Calculated properties

[RPBE//rev-vdW-DF2] NH3 adsorbed on the Ir(111) surface precovered with 6.8 × 10^14 CN/cm², 1.03 nm² surface supercell (remark: the same calculation in rev-vdW-DF2 missed its lab check on clean surfaces; the search may have missed a lower arrangement of the layer): surface binding energy of the adsorbate, E_b (negative if bound) = -1.48 eV, ΔE_ads relative to the clean surface (positive = weaker adsorption) = -0.74 eV